First-principles data

| Formula | Method | Remark | Result |
|---|---|---|---|
| WSi2N4 on ZrSSe | HSE06 with r2SCAN's spin-orbit shift | - | theoretical energy gap of the bottom layer 1.38 eV; theoretical energy gap of the top layer 2.73 eV |
| PdTe2(0001) grown on WC(10-10) | r2SCAN+rVV10 | - | work of separation (WoS) 1.37 J/m²; shortest film–substrate distance 2.21 Å; work function of the film minus that of the substrate -0.583 eV |
| Rh(111)–Sc2O3(110) interface | r2SCAN+rVV10 | - | interfacial separation 1.85 Å |
| film of a-Nd0.8Sc0.2O1.5 on GaN | dielectric-dependent PBE0 | a learned potential made the glass; 4f levels left out | theoretical insulator bandgap E_g 5.16 eV |
| IrO2(110)/BiOCl monolayer contact | r2SCAN+rVV10 with HSE06 band edges | the sheet didn't stay whole; this method failed a lab check: a barrier's change between two contacts, against spectra | p-SBH 3.23 eV |
| HfPd gate electrode on a-Al2O3 | r2SCAN with HSE06 band edges | a learned potential made the glass; doubtful | p-SBH 4.56 eV |
| film of HoRh(100) on CaO(100) | r2SCAN+rVV10 with HSE06 band edges | this method failed a lab check: a barrier's change between two metals on one substrate; 4f levels left out | n-SBH 2.19 eV; p-SBH 3.13 eV |
| ScOBr on SnS2 | r2SCAN+rVV10 with HSE06 band edges | - | conduction band offset of the top layer with respect to the bottom layer 1.65 eV |
| Nb2Se(001) grown on TiN(100) | r2SCAN+rVV10 | - | work of separation (WoS) 1.18 J/m²; shortest film–substrate distance 2.30 Å; work function of the film minus that of the substrate 0.744 eV |
| Ag(111)–Sr-terminated SrHfO3(010) interface | r2SCAN+rVV10 | - | interfacial separation 2.69 Å |
| Pt(111) grown on LiB3O5(100) | r2SCAN+rVV10 | this method failed a lab check: work of separation | work of separation (WoS) 0.589 J/m² |
| HoAuSn(110) grown on RbTbS2(10-11) | r2SCAN+rVV10 with HSE06 band edges | 4f levels left out | valence band offset of the film with respect to the substrate 2.73 eV; conduction band offset of the film with respect to the substrate -0.354 eV |
| Fm-3m Ag(111) on P-3m1 SnS2(0001) | r2SCAN+rVV10 | - | shortest film–substrate distance 2.52 Å; interface dipole barrier -0.558 eV |
| I4/mmm In(101) on P-3m1 PdTe2(0001) | r2SCAN+rVV10 | - | work of separation (WoS) 0.909 J/m²; shortest film–substrate distance 3.01 Å; work function of the film minus that of the substrate -0.944 eV |
| Sr2GeSe4(100) grown on MoO3(100) | r2SCAN+rVV10 with HSE06 band edges | - | valence band offset of the film with respect to the substrate 2.49 eV; conduction band offset of the film with respect to the substrate 1.92 eV |
| ZrTe3(10-1) grown on CaF2(110) | r2SCAN+rVV10 | this method failed a lab check: work of separation | work of separation (WoS) 0.333 J/m² |